## O dangling bond (backed by one Si) with added OH near the interface of SiO2 on Si(001) (model 2), at a depth of 3.8 Å in amorphous SiO₂ from interface 2
HSE results
remark: one site in one model; its depth differs with its charge; the site was built around H, so may be tight; a lower structure may be missing; not checked against measurements
passivation energy with atoms taken from or released to O₂ and H₂ molecules, E_F at mid-gap of Si (negative exothermic): -0.67 eV
passivation energy with H₂O, releasing 1/2 H₂ (negative if exothermic, Fermi level at Si midgap): 1.94 eV